Simulation summary

## amorphous In-Ga-Zn-O (In:Ga:Zn = 1:1:2), Zn atom (bonded to 4 O; to 3 O without the defect; 2.80 Å from the defect) at interstitial H (charge -1; as a hydroxyl; nearest metals Zn at 2.4 Å, Zn at 2.5 Å, In at 2.7 Å, Zn at 2.8 Å and Zn at 3.3 Å)
HSE06 on r²SCAN geometries results
remark: such values missed their lab check; a learned potential made the glass; metals trap two of the electrons, and in HSE06 such forms are almost never as stable as charge +1; includes a lasting rearrangement of the glass
quadrupole coupling C_Q of ⁶⁷Zn: 27.0 MHz

## amorphous Ga-Zn oxide (Ga:Zn = 1:2), Zn atom (bonded to 5 O and 1 H; to 5 O without the defect; 1.80 Å from the defect) at interstitial H (charge -1; as H on metal; nearest metals Ga at 1.6 Å, Zn at 1.8 Å, Zn at 2.8 Å, Ga at 2.9 Å and Ga at 2.9 Å)
r2SCAN results
remark: such values missed their lab check; a learned potential made the glass; usually not the lowest form at this charge
quadrupole coupling C_Q of ⁶⁷Zn: -7.1 MHz
field-gradient asymmetry η: 0.89

## amorphous InGaZnO4, Zn atom (bonded to 4 O; 3.65 Å from the defect) at an O vacancy (charge 0; the missing O was bonded to 1 Ga and 2 Zn; nearest metals Zn at 1.6 Å, Ga at 1.7 Å, Zn at 1.8 Å, Zn at 2.7 Å and Zn at 3.3 Å)
LAK on r²SCAN geometries results
remark: such values missed their lab check; a learned potential made the glass
quadrupole coupling C_Q of ⁶⁷Zn: -21.2 MHz

## amorphous In-Ga-Zn-O (In:Ga:Zn = 1:3:6), Zn atom (bonded to 4 O; to 5 O without the defect; 2.51 Å from the defect) at an O vacancy holding one H (charge +1; as H on metal; the missing O was bonded to 2 Ga and 2 Zn; nearest metals Ga at 1.8 Å, Ga at 2.3 Å, Zn at 2.3 Å, Zn at 2.5 Å and Zn at 3.2 Å)
r2SCAN results
remark: such values missed their lab check; a learned potential made the glass
quadrupole coupling C_Q of ⁶⁷Zn: 30.1 MHz
field-gradient asymmetry η: 0.83

## amorphous In-Ga-Zn-O (In:Ga:Zn = 3:1:1), Zn atom (bonded to 3 O; to 4 O without the defect; 2.63 Å from the defect) at an O vacancy holding one H (charge +1; as H on metal; the missing O was bonded to 2 In and 2 Zn; nearest metals Zn at 2.0 Å, In at 2.1 Å, In at 2.4 Å, Zn at 2.6 Å and Zn at 3.1 Å)
HSE06 on r²SCAN geometries results
remark: such values missed their lab check; a learned potential made the glass
quadrupole coupling C_Q of ⁶⁷Zn: 52.8 MHz

## amorphous InZnO_x (In/Zn = 1/5), Zn atom (bonded to 4 O at 1.91 to 2.11 Å) (the higher in coupling of 2 such), quenched structure 2, no defects
r2SCAN results
remark: such values missed their lab check; a learned potential made the glass; the sign means little, as η is near 1
quadrupole coupling C_Q of ⁶⁷Zn: 19.2 MHz
field-gradient asymmetry η: 0.99

## amorphous In-Zn oxide (In:Zn = 1:3), Zn atom (bonded to 4 O; 3.87 Å from the defect) at an O vacancy holding one H (charge +1; as H on metal; the missing O was bonded to 2 In and 2 Zn; nearest metals Zn at 1.8 Å, Zn at 2.3 Å, In at 2.5 Å, In at 2.6 Å and Zn at 2.8 Å)
HSE06 on r²SCAN geometries results
remark: such values missed their lab check; a learned potential made the glass
quadrupole coupling C_Q of ⁶⁷Zn: 17.1 MHz

## amorphous In-Ga-Zn-O (In:Ga:Zn = 3:1:2), Zn atom (bonded to 4 O; 3.96 Å from the defect) at interstitial H (charge -1; as H on metal; nearest metals In at 1.8 Å, Ga at 2.2 Å, Zn at 2.3 Å, In at 3.1 Å and In at 3.3 Å)
HSE06 on r²SCAN geometries results
remark: such values missed their lab check; a learned potential made the glass; usually not the lowest form at this charge
quadrupole coupling C_Q of ⁶⁷Zn: 22.9 MHz

## amorphous In-Ga-Zn-O (In:Ga:Zn = 2:3:1), Zn atom (bonded to 4 O at 1.92 to 2.06 Å), quenched structure 1, no defects
r²SCAN with semicore states results
remark: such values missed their lab check; a learned potential made the glass
quadrupole coupling C_Q of ⁶⁷Zn: -18.9 MHz

## amorphous In-Zn oxide (In:Zn = 1:2), Zn atom (bonded to 4 O; 2.32 Å from the defect) at interstitial H (charge +1; as a hydroxyl; nearest metals Zn at 2.3 Å, Zn at 2.4 Å, In at 2.4 Å, Zn at 2.4 Å and In at 2.8 Å)
HSE06 on r²SCAN geometries results
remark: such values missed their lab check; a learned potential made the glass; the sign means little, as η is near 1
quadrupole coupling C_Q of ⁶⁷Zn: 10.7 MHz

## amorphous In-Ga-Zn oxide (In:Ga:Zn = 4:2:3), Zn atom (bonded to 5 O at 1.97 to 2.50 Å), defect-free, quenched sample 6
HSE06 on r²SCAN geometries results
remark: such values missed their lab check; a learned potential made the glass
quadrupole coupling C_Q of ⁶⁷Zn: 31.4 MHz

## amorphous In-Ga-Zn-O (In:Ga:Zn = 5:1:6), Zn atom (bonded to 4 O; 2.53 Å from the defect) at interstitial H (charge -1; as a hydroxyl; nearest metals Zn at 2.4 Å, Zn at 2.5 Å, In at 2.7 Å, Zn at 2.9 Å and Zn at 3.3 Å)
HSE06 on r²SCAN geometries results
remark: such values missed their lab check; a learned potential made the glass; it may ionize in a larger cell; metals trap two of the electrons, and in HSE06 such forms are almost never as stable as charge +1
quadrupole coupling C_Q of ⁶⁷Zn: -22.5 MHz